Calculated properties

According to r²SCAN, a N-on-O substitution in beta-Ga2O3 (charge +1, at a 3-fold site of O, Cs symmetry, atom: the defect's N, with 1 O and 3 Ga as neighbours) has an Einstein frequency along the stiffest axis (all other atoms fixed) of 651 1/cm, an Einstein wavenumber along the intermediate principal axis (all other atoms fixed) of 646 1/cm and an Einstein-oscillator wavenumber ν̃_E for one atom vibrating along its axis of smallest force constant in an otherwise rigid lattice of 578 1/cm.

At the r²SCAN level, C on Al's site next to Y on Al's site in α-Al2O3 [R-3c] (charge +2, C1 symmetry, atom: the defect's C, with 3 O as neighbours) shows an Einstein frequency along the stiffest axis (all other atoms fixed) of 1259 1/cm, an Einstein wavenumber along the intermediate principal axis (all other atoms fixed) of 1234 1/cm and an Einstein-oscillator wavenumber ν̃_E for one atom vibrating along its axis of smallest force constant in an otherwise rigid lattice of 726 1/cm.